Simulation summary

Formula  Case  Theory  On-site force constant (stiffest axis, with all other atoms held) [eV/Å²]  On-site force constant (middle axis, with all other atoms held) [eV/Å²]  On-site force constant (softest axis, with all other atoms held) [eV/Å²]
α-beryllium monoxide  F_O defect, charge -1, Cs symmetry, atom: the defect's F, with 3 Be as neighbours  r2SCAN  25.7  8.76  6.06